Compound & Space group & System & Method & Remark & Result \\
\hline
ordered SnS1.5Se0.5 & Cm, monoclinic & biaxially strained by -0.75% in the (100) plane & PBE+D3 & - & E_strained − E_unstrained 1.206 meV per atom; average in-plane stress (σxx + σyy)/2 (tensile > 0) -1.038 GPa \\
La2ScInO6 & P21/c & +3.38% shear strain between [010] and [001] & MACE-MPA-0+D3(BJ) (machine-learned potential) & - & E_strained − E_unstrained 3.457 meV per atom; shear stress τ 2.385 GPa \\
In3Ga2As5 & R3m & +0.8% biaxial strain in the (11-20) plane & DFT (LDA) & - & E_strained − E_unstrained 1.216 meV per atom; average in-plane stress (σxx + σyy)/2 (tensile > 0) 0.968 GPa \\
PbSb2Te4 & R-3m, rhombohedral & biaxially strained by +4.5% in the (0001) plane & r2SCAN+rVV10 & - & E_strained − E_unstrained 26.54 meV per atom; average in-plane stress (σxx + σyy)/2 (tensile > 0) 2.717 GPa \\
In2GaAlO6 & R3 & +2.4% biaxial strain in the (0001) plane, other dimensions held & DFT-PBE & - & E_strained − E_unstrained 16.82 meV per atom; average in-plane stress (σxx + σyy)/2 (tensile > 0) 9.998 GPa \\
CuPt-ordered In0.5Ga0.5P & - & biaxially strained by -3.6% in the (10-10) plane & GFN1-xTB (tight binding) & - & E_strained − E_unstrained 26.46 meV per atom; average in-plane stress (σxx + σyy)/2 (tensile > 0) -4.980 GPa \\
Ag5CuIn2 & Pmm2, orthorhombic & +1% [010] uniaxial strain & PET-OMAD-S (machine-learned potential) & - & E_strained − E_unstrained 0.222 meV per atom; uniaxial stress σ (positive in tension) 0.319 GPa \\
WTiO4 & Cmmm & +1.5% biaxial strain in the (001) plane, other dimensions held & PET-OMAD-S (machine-learned potential) & - & E_strained − E_unstrained 7.887 meV per atom; average in-plane stress (σxx + σyy)/2 (tensile > 0) 7.643 GPa \\
Sn4Ge7Si & P3m1, trigonal & strained +0.75% in shear between [0001] and [11-20] & GFN1-xTB (tight binding) & - & E_strained − E_unstrained 0.085 meV per atom; shear stress τ 0.133 GPa \\
ideal β-cristobalite GeO2 & Fd-3m, cubic & biaxially strained by +2% in the (110) plane & DFT-PBEsol & doubtful & E_strained − E_unstrained 8.870 meV per atom \\
Fe2PdNi & P4/mmm & +1.5% biaxial strain in the (001) plane & EAM (force field) & - & E_strained − E_unstrained 1.707 meV per atom; average in-plane stress (σxx + σyy)/2 (tensile > 0) 1.340 GPa \\
Sr2LaNbO6 & Pmm2 & +3% biaxial strain in the (001) plane, other dimensions held & PET-OMat-S (machine-learned potential) & - & E_strained − E_unstrained 12.44 meV per atom; average in-plane stress (σxx + σyy)/2 (tensile > 0) 3.516 GPa \\
Si4GeSn3 & P2 & +1.5% shear strain between [001] and [010] & PET-OMat-S (machine-learned potential) & - & E_strained − E_unstrained 0.858 meV per atom; shear stress τ 0.674 GPa \\
W2MoS3Se3 & - & sheet, +2.4% uniaxial strain in its plane, at right angles to a shortest lattice vector, other dimensions held & GFN1-xTB (tight binding) & - & E_strained − E_unstrained 5.298 meV per atom; uniaxial stress (tension positive) 2.228 N/m \\
WMo & Cmmm & +0.75% biaxial strain in the (010) plane & LAK & doubtful & E_strained − E_unstrained 2.458 meV per atom \\
ordered Sc0.8In0.2N & R-3m, rhombohedral & biaxially strained by +0.8% in the (0001) plane & SevenNet-0 (machine-learned potential) & - & E_strained − E_unstrained 1.674 meV per atom; average in-plane stress (σxx + σyy)/2 (tensile > 0) 2.864 GPa \\